First-principles data

- a-InGaZnO4 at a low density of 5.53 g/cm³, O atom (bonded to 1 In, 1 Ga and 1 Zn; 3.24 Å from the defect) at interstitial H (charge -1; as a hydroxyl; nearest metals Ga at 2.4 Å, Ga at 2.5 Å, Zn at 2.5 Å, Zn at 2.7 Å and In at 2.9 Å): DFT-r2SCAN (remark: such values missed their lab check; a learned potential made the glass; metals trap two of the electrons, and in HSE06 such forms are almost never as stable as charge +1; includes a lasting rearrangement of the glass) quadrupole coupling C_Q of ¹⁷O 5.07 MHz, field-gradient asymmetry η 0.39
- gas-phase reaction Al(CH3CH(CH2)CH3)Br2 → Al(CH3)Br2 + CH3CHCH2: PBE0-D3(BJ) (remark: the same calculation in ωB97M-V missed its lab check on main-group barriers) activation enthalpy at 298 K (one step) 143.4 kJ/mol, activation entropy at 298 K and 1 bar (one step) -13 J/(mol K)
- gaseous HfF4(OH2), name: aquatetrafluorohafnium: ωB97M-V//ωB97X-D3(BJ) Hf 5d share of the extra electron's orbital in the fragmented anion 50 %, Hf 6s share of the extra electron's orbital in the fragmented anion 41 %, share of the extra electron's orbital in the fragmented anion that lies outside the free atoms' occupied shells 6 %, root-mean-square radius of the extra electron's orbital in the fragmented anion 1.8 Å
- SiO2 on Si(111), O atom (bonded to 2 Si at 1.62 to 1.64 Å with an angle of 148°; 4.3 Å from the defect's centre; 1.0 Å into the amorphous SiO2 from the interface) at interstitial H (charge +1; 2.6 Å into the Si from the interface) in a stack: r2SCAN ΔSCF on HSE06 geometries (remark: atoms' shifts narrowly missed their lab check; one small model of the interface) core-level O 1s binding-energy shift (relative to the mean line inside the amorphous SiO2 without the defect) -0.66 eV